{"formula": "MgPd2Au", "sg": "Fm-3m", "xc": "r2SCAN meta-GGA", "CIELAB lightness": 80, "CIELAB a* (+ red, − green)": 2, "b*": 3, "C*": 4}
{"formula": "PtHgO2", "sg": "R-3m, #166", "xc": "r2SCAN meta-GGA", "CIELAB lightness": 63, "CIELAB a* (+ red, − green)": 4, "b*": 11, "C*": 12}
{"formula": "Zn2PtSr", "sg": "R-3m, #166", "xc": "r2SCAN meta-GGA", "CIELAB lightness": 82, "CIELAB a* (+ red, − green)": -1, "b*": 13, "C*": 13}
{"formula": "BiSn5In4", "sg": "P4/mmm, #123", "xc": "r2SCAN meta-GGA", "CIELAB lightness": 94, "CIELAB a* (+ red, − green)": -1, "b*": 0.00, "C*": 1}
{"formula": "Ga11PdSr", "sg": "C2/m, #12", "xc": "r2SCAN meta-GGA", "CIELAB lightness": 90, "CIELAB a* (+ red, − green)": 0.00, "b*": 0.00, "C*": 0.00}
{"formula": "SnGaAg2", "sg": "P4/mmm, #123", "xc": "r2SCAN meta-GGA", "CIELAB lightness": 88, "CIELAB a* (+ red, − green)": 1, "b*": 1, "C*": 1}
{"formula": "Y3TaRu4", "sg": "P4/mmm", "xc": "r2SCAN meta-GGA", "CIELAB lightness": 74, "CIELAB a* (+ red, − green)": 1, "b*": 2, "C*": 3}
{"formula": "Au5Pd5Ca2", "sg": "Pmmm, #47", "xc": "r2SCAN meta-GGA", "CIELAB lightness": 81, "CIELAB a* (+ red, − green)": -1, "b*": 4, "C*": 4}
{"formula": "MoRu6Ga5", "sg": "Immm", "xc": "r2SCAN meta-GGA", "CIELAB lightness": 77, "CIELAB a* (+ red, − green)": 0.00, "b*": -2, "C*": 2}
{"formula": "AlZnAu6Ba2", "sg": "R-3m, #166", "xc": "r2SCAN meta-GGA", "CIELAB lightness": 80, "CIELAB a* (+ red, − green)": -2, "b*": -1, "C*": 3}
{"formula": "Au2Y", "sg": "Cmcm, #63", "xc": "r2SCAN meta-GGA", "CIELAB lightness": 83, "CIELAB a* (+ red, − green)": 0.00, "b*": 19, "C*": 19}
{"formula": "Cu4MgCa5", "sg": "C2/m, #12", "xc": "r2SCAN meta-GGA", "CIELAB lightness": 87, "CIELAB a* (+ red, − green)": -1, "b*": 10, "C*": 10}